According to HSE, an O vacancy with added H and F near the interface of orthorhombic Hf0.5Zr0.5O2(100) on amorphous SiO2 (0.3 Å into the orthorhombic Hf0.5Zr0.5O2 from interface 1) (remark: one site in one model; this method missed its lab check) has an isotropic Zr-91 hyperfine coupling of the atom with the most spin (charge state -1) of 85.9 MHz.
At the HSE level, an O vacancy near the interface of ZrO2/SiO2 on Si(001) (2.8 Å into the amorphous ZrO2 from interface 3, the second interface of SiO2 with ZrO2, at a site bonded to 4 Zr) (remark: one site in one model; this method missed its lab check) shows an isotropic Zr-91 hyperfine coupling of the atom with the most spin (charge state +1) of -69.6 MHz.